Simulation summary

- BaZrN₂ (001) covered by ZnGa₂O₄ (100): r2SCAN+rVV10 with HSE06 band edges valence offset (film less substrate) -3.36 eV, conduction offset (film less substrate) -0.93 eV
- Al(001) on LiYF4(112) (scheelite structure): r2SCAN+rVV10 (remark: this method failed a lab check: a work of adhesion's change between two substrates) work of separation 0.33 J/m², work of adhesion (at most twice the metal's surface energy) 0.33 J/m², contact angle 137 degrees